DFT-PBEsol run on MoRu4Al3 (P4/mmm, tetragonal) finished: lowest optical phonon at the zone centre (negative if imaginary) = 140.5 cm⁻¹